Compound, Symmetry, Case, Method, Remark, Highest phonon wavenumber at q = 0 (without LO–TO splitting) [cm-1]
Ti2GeN, R-3m, -, DFT-PBEsol, without LO-TO splitting, 620
Pt₃Si₂, "P-3m1, no. 164", -, DFT-PBEsol, without LO-TO splitting, 339
Al2PBi, I-42d, -, DFT-PBEsol, without LO-TO splitting, 415
H₄SnP₂F₂, "C2/m, no. 12", -, r2SCAN+D3(BJ), without LO-TO splitting, 2489
SrPdH₆, "R-3m, no. 166", -1.5% uniaxial strain along [0001], DFT-PBEsol, without LO-TO splitting, 1972
VF₅, "P4/n, no. 85", at 6 GPa, SevenNet-l3i5+D3(BJ) (machine-learned potential), without LO-TO splitting, 788
ScRhGa₅, "P4/mmm, no. 123", -, DFT-r2SCAN, without LO-TO splitting, 265
L21 TiCo₂Al, -, +1% uniaxial strain along [110], EAM (force field), without LO-TO splitting, 281
La₂InGaO₆, "R-3, no. 148", -, PET-OMat-S (machine-learned potential), without LO-TO splitting, 623
SnSiC, "P-3m1, no. 164", -, DFT-r2SCAN, without LO-TO splitting, 808
ErTlSe₂, "R-3m, no. 166", -, SevenNet-l3i5 (machine-learned potential), without LO-TO splitting, 153
Rb₄ClBr₃, "Pm-3m, no. 221", -1.2% uniaxial strain along [110], PBEsol+D3(BJ), without LO-TO splitting, 116